Calculated properties

## Fm3̄m Pt(100) deposited on P4/mmm TlAlF₄(001)
r2SCAN+rVV10 results
remark: this method failed a lab check: work of separation
work of separation W_sep: 0.731 J/m2

## Im-3m Nb(110) on P21/c Pb2O3(100)
r2SCAN+rVV10 results
remark: this method failed a lab check: work of separation
work of separation W_sep: 3.66 J/m2

## Pnma FeB(210) deposited on Pnma CoB(210)
r2SCAN+rVV10 results
work of separation W_sep: 5.11 J/m2
closest atomic contact across the interface: 1.81 angstrom
ΔΦ (FeB relative to CoB): -0.319 eV

## C2/m Al₂O₃(100) deposited on F4̄3m CdTe(100)
r2SCAN+rVV10 results
work of separation W_sep: 0.311 J/m2
closest atomic contact across the interface: 2.56 angstrom
potential step due to the interface dipole: -0.875 eV

## P4/nmm AgLaOS(102) deposited on F4̄3m CdS(110)
r2SCAN+rVV10 results
work of separation W_sep: 0.827 J/m2
closest atomic contact across the interface: 2.24 angstrom
potential step due to the interface dipole: -0.953 eV

## Fm3̄m GeTe(110) deposited on Pnma PrScO₃(001)
r2SCAN+rVV10 results
work of separation W_sep: 1.07 J/m2
closest atomic contact across the interface: 1.90 angstrom
potential step due to the interface dipole: 1.78 eV

## Pmc2₁ AlGaN₂(100) [wurtzite (11-20)] deposited on Cmcm MgTi₂O₅(110)
r2SCAN+rVV10 results
work of separation W_sep: 2.20 J/m2
closest atomic contact across the interface: 1.81 angstrom
potential step due to the interface dipole: 0.770 eV

## R3̄m LiPb(112̄0) deposited on Fm3̄m TiN(100)
r2SCAN+rVV10 results
work of separation W_sep: 0.924 J/m2
closest atomic contact across the interface: 2.13 angstrom
ΔΦ (LiPb relative to TiN): 1.05 eV

## Pnma HfSi(110) deposited on Pnnm CuSe₂(010)
r2SCAN+rVV10 results
work of separation W_sep: 2.23 J/m2
closest atomic contact across the interface: 2.34 angstrom
ΔΦ (HfSi relative to CuSe₂): -1.50 eV

## R32 Ni₃Se₂(101̄1) deposited on I4mm Pb₂ZrTiO₆(110) [perovskite (100)]
r2SCAN+rVV10 results
remark: this method failed a lab check: work of separation
work of separation W_sep: 0.765 J/m2

## R3m GeTe(11-20) on R-3m YOF(01-12)
r2SCAN+rVV10 results
work of separation W_sep: 0.441 J/m2
closest atomic contact across the interface: 1.95 angstrom
potential step due to the interface dipole: 1.13 eV

## I4/m Hf₅Te₄(110) deposited on Im3̄m K(100)
r2SCAN+rVV10 results
work of separation W_sep: 0.428 J/m2
closest atomic contact across the interface: 3.36 angstrom
ΔΦ (Hf₅Te₄ relative to K): 1.27 eV

## Pm3̄m BaZrO₃(100) deposited on P4̄m2 InGaP₂(100) [zincblende (110)]
r2SCAN+rVV10 results
work of separation W_sep: 0.758 J/m2
closest atomic contact across the interface: 2.20 angstrom
potential step due to the interface dipole: -1.28 eV

## P6/mmm NdGa₂(0001) deposited on Fm3̄m CoSi₂(110), lattice match 3
r2SCAN+rVV10 results
work of separation W_sep: 3.02 J/m2
closest atomic contact across the interface: 2.59 angstrom
ΔΦ (NdGa₂ relative to CoSi₂): -1.63 eV

## F4̄3m ThNiSn(110) deposited on I4̄2d CuInS₂(110)
r2SCAN+rVV10 results
work of separation W_sep: 1.74 J/m2
closest atomic contact across the interface: 2.42 angstrom
potential step due to the interface dipole: -1.11 eV

## R3̄c Cr₂O₃(011̄2) deposited on R3̄m B₆O(011̄2)
r2SCAN+rVV10 results
work of separation W_sep: 2.22 J/m2
closest atomic contact across the interface: 1.46 angstrom
potential step due to the interface dipole: -1.05 eV

## P6/mmm MgB₂(0001) deposited on I4/mcm CoSn₂(100), lattice match 2
r2SCAN+rVV10 results
work of separation W_sep: 2.26 J/m2
closest atomic contact across the interface: 2.38 angstrom
ΔΦ (MgB₂ relative to CoSn₂): 1.43 eV

## P6₃/mmc Ti₃Al(0001) deposited on Pm3̄m LaPb₃(111)
r2SCAN+rVV10 results
work of separation W_sep: 2.30 J/m2
closest atomic contact across the interface: 2.73 angstrom
ΔΦ (Ti₃Al relative to LaPb₃): 0.378 eV

## Cmcm FeAl₆(001) deposited on I4/m Hf₅Te₄(110)
r2SCAN+rVV10 results
work of separation W_sep: 1.21 J/m2
closest atomic contact across the interface: 2.67 angstrom
ΔΦ (FeAl₆ relative to Hf₅Te₄): 1.13 eV

## Fm3̄m RbCl(110) deposited on P2/c InTaO₄(110)
r2SCAN+rVV10 results
work of separation W_sep: 0.575 J/m2
closest atomic contact across the interface: 2.50 angstrom
potential step due to the interface dipole: -1.15 eV

## I41/a ZrGeO4(001) on P-421m AgYTe2(100), fit 2
r2SCAN+rVV10 results
work of separation W_sep: 0.162 J/m2
closest atomic contact across the interface: 3.15 angstrom
potential step due to the interface dipole: 0.0610 eV

## Im3̄m Na(110) deposited on P6₃/mcm Mn₅Ge₃(101̄0)
r2SCAN+rVV10 results
work of separation W_sep: 1.22 J/m2
closest atomic contact across the interface: 2.90 angstrom
ΔΦ (Na relative to Mn₅Ge₃): -1.86 eV

## P3̄m1 CaZn₂As₂(0001) deposited on P3̄m1 ZrSe₂(0001)
r2SCAN+rVV10 results
work of separation W_sep: 0.365 J/m2
closest atomic contact across the interface: 2.78 angstrom
potential step due to the interface dipole: -0.498 eV

## Cmcm SrSn(010) on Cmcm Hf3AlN(010)
r2SCAN+rVV10 results
work of separation W_sep: 1.86 J/m2
closest atomic contact across the interface: 3.03 angstrom
ΔΦ (SrSn relative to Hf₃AlN): -2.31 eV